DFT results

- Sn2Ge3C (Imm2, No. 44): DFT (r2SCAN) formation enthalpy 0.44 eV/atom
- Zr-Ta-Ir compound Zr2Ta3Ir (P63/mmc, No. 194), neutral Ta-on-Ir antisite, supercell size: 36 atoms: DFT (r2SCAN) largest atomic shift in the host crystal 0.047 angstrom
- Hf2Ge (I4/mcm), (101) surface, 10.2 Å film: optB88-vdW average DOS within approximately ±0.2 eV of the Fermi level 0.664 states/eV per atom
- Hg3ZrS2Cl6 (P21/c, No. 14): hybrid DFT (HSE06) calculated largest spacing between adjacent energy levels near the Fermi level 3.987 eV, calculated energy of the lowest unoccupied state relative to the highest occupied state 3.987 eV
- Au-Ag-Zn-Ni compound Au6Ag15Zn10Ni2 (Cm, No. 8), dopants close together: DFT (PBEsol) (remark: doubtful) binding energy Eb of the defect pair (negative for attraction) 0.208 eV
- cesium aluminum telluride CsAlTe2 (C2/c, No. 15), (001) surface plane, 11.9 Å thick layer: DFT (r2SCAN) EA 2.54 eV
- tin germanide Sn4Ge3 (P1, No. 1), neutral Ge monovacancy (site 6 of 6), Sn-rich limit, 28-atom supercell: DFT (LDA) E_f 1.88 eV
- rubidium palladium oxide Rb2PdO2 (Cmc21, No. 36), Rb-site K (4-fold site), 1 of 12 replaced: MACE-MPA-0 (machine-learned potential) substitution energy -0.17 eV
- CaMgO2, (010) film, about 9 Å thick, with Cd for the outermost Mg: HSEsol EA 1.38 eV
- scandium zirconium antimonide Sc3ZrSb2 (P-4m2, No. 115), neutral native Zr interstitial, 24 atoms per supercell, pure elements as reference: DFT (r2SCAN) (remark: doubtful: a label or description may not fit the structure that was computed) E_f 3.20 eV
- Sc2InAlN4 (P4mm), (110) surface, 4.5 Å film: hybrid DFT (HSE06) E_surf 1.00 J m⁻²
- BaMgAu2 (R-3m): MACE-MPA-0 (machine-learned potential) volume per atom 27.6 Å³ per atom
- W-Ag compound W6Ag (R-3, No. 148), (10-10) surface plane, 10.3 Å thick layer: EAM (force field) E_surf 2.08 J m⁻²
- Ca3YZr2N6, (010) film, about 10 Å thick ({11-20} on the underlying hexagonal axes), with Sr for the outermost Ca: DFT (r2SCAN) E_vac − EF 3.33 eV
- TaGeSb (P4/nmm, No. 129), (100) surface plane, 5.6 Å thick layer: hybrid DFT (HSE06) E_vac − EF 4.68 eV
- rubidium potassium zinc germanide Rb3KZn2Ge2 (Pm, No. 6), Rb-site Ba (site 3 of 3), 1 of 12 replaced: DFT (r2SCAN) substitution energy -0.23 eV